Mg2GaNbN4 [Pmn21, no. 31]
functional: DFT-r2SCAN
bulk modulus: 147 GPa